{"formula": "Nb2Pd8In", "sg": "C2/m", "xc": "r²SCAN", "λ at the reflectance dip [nm]": 480, "reflectance at the dip [%]": 55}
{"formula": "Y-Fe-Ru compound Y2Fe3Ru", "sg": "P63/mmc", "xc": "r²SCAN", "λ at the reflectance dip [nm]": 420, "reflectance at the dip [%]": 51}
{"formula": "IrPdGe2 (iridium palladium germanide)", "sg": "P21/m", "xc": "r²SCAN", "λ at the reflectance dip [nm]": 620, "reflectance at the dip [%]": 45}
{"formula": "Sr3GeN", "sg": "Pm-3m", "xc": "r²SCAN+rVV10", "λ at the reflectance dip [nm]": 680, "reflectance at the dip [%]": 10}
{"formula": "Y6RhGa2", "sg": "P-62m", "xc": "r²SCAN", "λ at the reflectance dip [nm]": 460, "reflectance at the dip [%]": 42}
{"formula": "Mg2HfTiRh4", "sg": "P4/mmm", "xc": "r²SCAN", "λ at the reflectance dip [nm]": 570, "reflectance at the dip [%]": 33}
{"formula": "AgSnTeSe", "sg": "R-3m", "xc": "r²SCAN+rVV10", "λ at the reflectance dip [nm]": 420, "reflectance at the dip [%]": 37}
{"formula": "Ba-Sr-Mg compound BaSr5Mg6", "sg": "Cmmm", "xc": "r²SCAN", "λ at the reflectance dip [nm]": 660, "reflectance at the dip [%]": 51}
{"formula": "BaPdZn", "sg": "P213", "xc": "r²SCAN", "λ at the reflectance dip [nm]": 400, "reflectance at the dip [%]": 41}
{"formula": "Hf4InGaP2 (hafnium indium gallium phosphide)", "sg": "P-6m2", "xc": "r²SCAN", "λ at the reflectance dip [nm]": 610, "reflectance at the dip [%]": 49}
{"formula": "Ca-Mg-Au-Ga compound Ca2Mg3Au2Ga", "sg": "Cm", "xc": "r²SCAN", "λ at the reflectance dip [nm]": 620, "reflectance at the dip [%]": 59}
{"formula": "CrPt2Sn4", "sg": "R-3m", "xc": "r²SCAN", "λ at the reflectance dip [nm]": 630, "reflectance at the dip [%]": 53}
{"formula": "CaMg2Pd2As2 (calcium magnesium palladium arsenide)", "sg": "R-3m", "xc": "r²SCAN", "λ at the reflectance dip [nm]": 400, "reflectance at the dip [%]": 31}
{"formula": "Sc6Pd5Si (scandium palladium silicide)", "sg": "Cmmm", "xc": "r²SCAN", "λ at the reflectance dip [nm]": 430, "reflectance at the dip [%]": 26}
{"formula": "SrGaAl", "sg": "P-6m2", "xc": "r²SCAN", "λ at the reflectance dip [nm]": 520, "reflectance at the dip [%]": 25}
{"formula": "Zr2VAu", "sg": "P4/mmm", "xc": "r²SCAN", "λ at the reflectance dip [nm]": 440, "reflectance at the dip [%]": 45}
{"formula": "Sc-Ni-Al compound Sc4Ni5Al", "sg": "P4/mmm", "xc": "r²SCAN", "λ at the reflectance dip [nm]": 480, "reflectance at the dip [%]": 36}
{"formula": "V2Co3Si (vanadium cobalt silicide)", "sg": "P63/mmc", "xc": "r²SCAN", "λ at the reflectance dip [nm]": 700, "reflectance at the dip [%]": 55}
{"formula": "Sr-Mg-Pt compound SrMgPt", "sg": "Pnma", "xc": "r²SCAN", "λ at the reflectance dip [nm]": 420, "reflectance at the dip [%]": 42}
{"formula": "Sr-Rh-Au-Al compound Sr2RhAuAl4", "sg": "Amm2", "xc": "r²SCAN", "λ at the reflectance dip [nm]": 510, "reflectance at the dip [%]": 38}
{"formula": "Ta3B2S", "sg": "P63/mmc", "xc": "r²SCAN", "λ at the reflectance dip [nm]": 400, "reflectance at the dip [%]": 42}
{"formula": "Sr3ZnGa", "sg": "Cmcm", "xc": "r²SCAN+rVV10", "λ at the reflectance dip [nm]": 510, "reflectance at the dip [%]": 53}
{"formula": "Sr2IrSi (strontium iridium silicide)", "sg": "R3m", "xc": "r²SCAN+rVV10", "λ at the reflectance dip [nm]": 620, "reflectance at the dip [%]": 41}
{"formula": "TiVWAl", "sg": "F-43m", "xc": "r²SCAN", "λ at the reflectance dip [nm]": 560, "reflectance at the dip [%]": 50}
{"formula": "Hg2TeI", "sg": "Ima2", "xc": "r²SCAN+rVV10", "λ at the reflectance dip [nm]": 610, "reflectance at the dip [%]": 32}
{"formula": "Y2MgCu4Ga3", "sg": "P-4m2", "xc": "r²SCAN", "λ at the reflectance dip [nm]": 440, "reflectance at the dip [%]": 38}
{"formula": "U2PS", "sg": "R-3m", "xc": "r²SCAN", "λ at the reflectance dip [nm]": 490, "reflectance at the dip [%]": 28}
{"formula": "Y2ZnSi2 (yttrium zinc silicide)", "sg": "P4/mbm", "xc": "r²SCAN", "λ at the reflectance dip [nm]": 650, "reflectance at the dip [%]": 45}
{"formula": "Zr-Pd-Ag-Al compound ZrPdAgAl", "sg": "F-43m", "xc": "r²SCAN", "λ at the reflectance dip [nm]": 440, "reflectance at the dip [%]": 35}
{"formula": "Ba4PdSi3", "sg": "Pmm2", "xc": "r²SCAN", "λ at the reflectance dip [nm]": 480, "reflectance at the dip [%]": 39}
{"formula": "Sc-Zr-Ni-Pt compound ScZrNiPt", "sg": "F-43m", "xc": "r²SCAN", "λ at the reflectance dip [nm]": 420, "reflectance at the dip [%]": 35}
{"formula": "Y6SbAs2S3", "sg": "C2/m", "xc": "r²SCAN", "λ at the reflectance dip [nm]": 720, "reflectance at the dip [%]": 14}